According to TASK, phi-AgIn2 (No. 140) (remark: not checked against measurements) has a ballistic conductance per unit area across the (001) plane of 0.793 ×10¹⁵ S/m², a ballistic conductance per unit area across the (100) plane of 0.799 ×10¹⁵ S/m², a ballistic conductance per unit area across the (110) plane of 0.737 ×10¹⁵ S/m², a ballistic conductance per unit area across the (101) plane of 0.765 ×10¹⁵ S/m², a ballistic conductance per unit area across the (111) plane of 0.782 ×10¹⁵ S/m² and a direction-averaged specific Sharvin conductance of 0.778 ×10¹⁵ S/m².
At the transition-state theory on rev-vdW-DF2//r2SCAN+rVV10 level, the reaction Si2H6(g) → SiH3* + SiH3* (dissociative adsorption; SiH3 goes to the Ge atom and SiH3 to the Si atom) at the two atoms of one dimer (bare Ge and bare Si) on otherwise H-passivated Ge(001)-2×1 surface (lateral cell area of 2.56 nm²) (remark: r2SCAN+rVV10 missed its lab check on barriers) shows a log10 r (r in s⁻¹ per free site), from the gas phase at 1 Torr and 300 °C of -0.8, a log10 r (r in s⁻¹ per free site), from the gas phase at 1 Torr and 400 °C of -0.4, a log10 r (r in s⁻¹ per free site), from the gas phase at 1 Torr and 500 °C of -0.1, a log₁₀ of the first-order rate constant for reaction from the adsorbed state, in s⁻¹, at 300 °C of 6.1, a log₁₀ of the first-order rate constant for reaction from the adsorbed state, in s⁻¹, at 400 °C of 7.0 and a log₁₀ of the first-order rate constant for reaction from the adsorbed state, in s⁻¹, at 500 °C of 7.7.
At the r2SCAN+rVV10 level, a Hf atom (bonded to 4 O, and to O of the surface) of intact adsorbed Hf(OMe)4 on amorphous SiO2 with 4.1 OH per nm² (coverage 0.69 per nm²) (remark: one small patch, and a learned potential made the glass; the surface is metastable, as it has a lower form) shows a shortest Hf–O bond length of 1.89 Å, a largest bond length d(Hf–O) of 2.10 Å, a r(Hf_ads–O_surf) of 2.35 Å and a height relative to the topmost heavy atom of the surface before adsorption of -0.6 Å.
According to r2SCAN with a full core hole, the mean spectrum of 8 random O atoms in amorphous InGaZnO4 (defect-free, quenched sample 1, 1 eV broadening, energy scale calibrated to ZnO's measured peak) (remark: not checked against measurements; a learned potential made the glass) has a σ_peak of the O K-edge absorption (single peak) of 0.94 Mb.